Computed values

Calculations on an As vacancy with added F near the Al₂O₃/In-terminated InAs(001) interface (2.0 Å deep in InAs, from interface 1 at its cation-terminated top (001) face bordering Al₂O₃) with DFT (r2SCAN) (remark: one site in one model; a nearby site is lower; a lower state of another sort isn't counted; includes a wider rearrangement of the stack; the defect moves or rebonds away from this site; its depth differs with its charge; not checked against measurements) yield an Eb (>0 bound) vs. interstitial F at 7.3 Å in InAs, EF = E_VBM(InAs) of 1.15 eV, an energy to release F into an interstitial site 7.3 Å into InAs, Fermi level mid-gap in InAs of 1.15 eV and a binding energy (bound if positive) versus interstitial F at a depth of 7.3 Å in InAs, Fermi energy at the CBM of InAs of 1.15 eV.